Calculated properties

CuZn2AlSe4 (I-42m), at 600 K by r²SCAN -> frequency below which heat is carried in 100 nm grains (50%) 48 cm-1, frequency below which heat is carried in 100 nm grains (90%) 98 cm-1
Mo₉Se₁₁ (P6₃/m), 300 K by r²SCAN -> frequency below which heat is carried in 100 nm grains (50%) 32 cm-1, frequency below which heat is carried in 100 nm grains (90%) 62 cm-1
Cr₄GeTe₈ (F4̄3m), 600 K by r2SCAN+rVV10 -> frequency below which heat is carried in 100 nm grains (50%) 36 cm-1, frequency below which heat is carried in 100 nm grains (90%) 74 cm-1
Sc₃AsTe₃ (P6₃/m), 300 K by r2SCAN+rVV10 -> frequency below which heat is carried in 100 nm grains (50%) 51 cm-1, frequency below which heat is carried in 100 nm grains (90%) 142 cm-1